DFT results

Task: estimate the HSE result for Si<sub>4</sub>CSn<sub>3</sub> (Cm) (at 1 gigapascals).
Answer: computed band gap 0.0 eV

Task: estimate the WC result for ScAu4Sn (F-43m).
Answer: computed band gap 0.0 eV

Q: What does MGGAC give for a sheet of Mo2S2SeTe (+0.8% biaxial strain in its plane)?
A: The computed band gap is 1.4 eV.

Task: estimate the r²SCAN result for CaAu<sub>4</sub>In<sub>2</sub> (I4/mmm).
Answer: computed band gap 0.0 eV

When Al (Fm-3m) is measured, the band gap is 0 eV (a metal, no gap).
Task: estimate the r2SCAN+D3(BJ) result for hcp Al (P63/mmc).
Answer: computed band gap 0.0 eV

Task: estimate the HSE06+D3(BJ) result for Ti<sub>2</sub>Sn<sub>3</sub>S<sub>6</sub>Se<sub>4</sub> (P3m1).
Answer: computed band gap 0.8 eV

Q: What does GGA-PBEsol give for NaLiGaSbS<sub>4</sub> (P2/m)?
A: The computed band gap is 0.2 eV.

Q: What does HSE give for NbMoCu<sub>3</sub>Al<sub>3</sub> (Pmm2)?
A: The computed band gap is 0.0 eV.

Task: estimate the TASK result for Mg<sub>5</sub>MnS<sub>6</sub> (C2/m).
Answer: computed band gap 3.2 eV

Measurements on unstrained BiO2 (monoclinic, C2/c) find an optical gap of 2.0 eV (powder, UV-Vis diffuse reflectance).
Task: estimate the GGA-PBEsol result for BiO<sub>2</sub> (C2/c) (biaxially strained by -1.5% in the (100) plane).
Answer: computed band gap 1.2 eV

Task: estimate the DD-PBE0 result for Ca<sub>2</sub>MgSi<sub>2</sub>Se<sub>7</sub> (P-42<sub>1</sub>m).
Answer: computed band gap 3.5 eV

Task: estimate the DSH result for MgCd2HgTe4 (P3m1) (P3m1 order with 20% unlike pairs).
Answer: computed band gap 1.2 eV

Q: What does HSE give for Al<sub>3</sub>B<sub>2</sub>Sb<sub>5</sub> (I-4m2) (biaxially strained by -1.5% in the (001) plane)?
A: The computed band gap is 0.8 eV.

Task: estimate the HSE result for Sn<sub>5</sub>SiGe<sub>6</sub> (P3m1) (biaxially strained by -1% in the (0001) plane).
Answer: computed band gap 0.0 eV

Q: What does rev-vdW-DF2 give for C<sub>24</sub>H<sub>20</sub>ClNO<sub>2</sub>Se<sub>2</sub> (P-1)?
A: The computed band gap is 0.8 eV.

Task: estimate the HSE result for LaLuV<sub>2</sub>O<sub>8</sub> (I-4m2) (-2.4% (100) biaxial strain, out-of-plane dimension fixed).
Answer: computed band gap 4.5 eV